Simulation summary

compound  space group  case  functional  result
zinc blende CdTe  -  Fe atom occupying a Cd lattice site (Fe<sub>Cd</sub>), substituted fraction x = 1/16  EV93  calculated gap between filled and empty levels 0.000 eV
cubic Pd-Ag-Zn compound PdAgZn<sub>2</sub>(1 1 0)  Fm-3m  6.5 Å thick film  rev-vdW-DF2  calculated band gap 0.00 eV